formula  space group  functional  result
potassium cerium scandium selenide K2CeScSe4  P2/m, monoclinic  r2SCAN+rVV10  electron effective mass me* along the b direction 0.65 m_e; me* at 5° from a 0.82 m_e; me* at 5° from the ab-plane normal 1.3 m_e
potassium silver fluoride K3AgF4  I4/mmm, tetragonal  DFT (r2SCAN)  electron effective mass in the ab plane 0.61 m_e; c-axis electron effective mass 0.62 m_e
C19H17Cl2PPd  P-1, triclinic  r2SCAN+rVV10  me* (4° from [111]) 4.7 m_e; me* (3° from [11−1]) 5.2 m_e
NiFe2(PO4)2  P2_1, monoclinic  r2SCAN+U  electron effective mass me* along the a direction 3.3 m_e
BaSbF5  Pbcm, orthorhombic  DFT (r2SCAN)  c-axis electron effective mass 0.69 m_e; electron effective mass me* along the a direction 0.77 m_e; electron effective mass me* along the b direction 0.83 m_e
IF7  Aea2, orthorhombic  r2SCAN+rVV10  electron effective mass me* along the a direction 1.2 m_e; electron effective mass me* along the b direction 1.2 m_e; c-axis electron effective mass 1.4 m_e
C5H4LiNO3S  P-1  r2SCAN+rVV10  effective electron mass at 6° to the b* axis 9.4 m_e; electron effective mass me* at 6° from c 16 m_e
copper iron chloride CuFe2Cl8  C2/m, monoclinic  r2SCAN+U+rVV10  c-axis electron effective mass 12 m_e; electron effective mass me* along the b direction 26 m_e
Na2SiO3  Cmc2_1, orthorhombic  DFT (r2SCAN)  electron effective mass me* along the b direction 0.47 m_e; c-axis electron effective mass 0.49 m_e; electron effective mass me* along the a direction 0.49 m_e
PtICl3  C2/m, monoclinic  r2SCAN+rVV10  electron effective mass me* along the b direction 0.39 m_e; me* (21° from [101]) 0.77 m_e; me* (6° from [10−1]) 0.85 m_e
Na3DyBi2Se6  C2/m  r2SCAN+rVV10  electron effective mass me* along the b direction 0.33 m_e; electron effective mass me* along the a direction 0.34 m_e; me* (⊥ ab) 9.1 m_e
potassium lanthanum erbium selenide K3La2ErSe6  C2/m, monoclinic  r2SCAN+rVV10  electron effective mass me* along the b direction 0.59 m_e; me* at 5° from a 0.60 m_e; me* at 5° from the ab-plane normal 0.71 m_e
terbium neptunium nitride Tb2NpN4  Pbam, orthorhombic  DFT (r2SCAN)  c-axis electron effective mass 0.87 m_e; electron effective mass me* along the a direction 0.90 m_e; electron effective mass me* along the b direction 8.5 m_e
γ-Sr2GeSe4  -  r2SCAN+rVV10  c-axis electron effective mass 0.40 m_e; electron effective mass me* along the a direction 0.46 m_e; electron effective mass me* along the b direction 0.61 m_e
zirconium rhodium bismuth antimonide Zr2Rh2BiSb  Pm, monoclinic  DFT (r2SCAN)  electron effective mass me* along the b direction 1.4 m_e; me* at 4° from a 1.4 m_e; me* at 4° from the ab-plane normal 1.4 m_e
barium lanthanum indium oxide BaLaInO4  Pca2_1, orthorhombic  DFT (r2SCAN)  electron effective mass me* along the b direction 0.41 m_e; c-axis electron effective mass 0.45 m_e; electron effective mass me* along the a direction 0.73 m_e